Calculated properties

The recoil ejection of SiHCl2 from the surface of H-covered Si(110) (one H on each first-layer Si) after incorporating 3.2 HCl units per nm² of surface (single trajectory, recoil energy 5.125 eV, whole SiHCl$_{2}$ group kicked along the outward surface normal, 1 Si–Si bond to the surface, group's Si atom 1.43 Å below the topmost atom, 1.25 nm² cell, 0 K) was studied in r²SCAN molecular dynamics, where its max. SiHCl$_{2}$ restoring force equals 2.10 eV/Å, its vertical displacement of SiHCl$_{2}$ at maximum force equals 0.870 Å, its SiHCl$_{2}$ desorption angle, measured from the normal as it comes clear equals 40 deg, its lateral center-of-mass kinetic energy of SiHCl$_{2}$ upon detachment from the surface equals 0.14 eV, its internal (rotational + vibrational) kinetic energy of the ejected SiHCl$_{2}$ as it comes clear equals 0.19 eV and its instantaneous kinetic energy of the substrate atoms as the SiHCl$_{2}$ breaks clear equals 0.78 eV.